First-principles data

Crystal	Space group	Theory	Result
RuSbAs	P2_1/c, no. 14	GGA-PBEsol	density of states within about 0.4 eV of the Fermi level 0.681 states/eV per atom; shear modulus (Hill average) 41.47 GPa; Young's modulus (Hill average) 112.6 GPa; Poisson's ratio (Hill average) 0.358; longitudinal speed of sound in a polycrystal 4.702 km/s; transverse speed of sound in a polycrystal 2.213 km/s
Mg2PbSiPAs3	P1, no. 1	r2SCAN meta-GGA	volume 25.5 Å³ per atom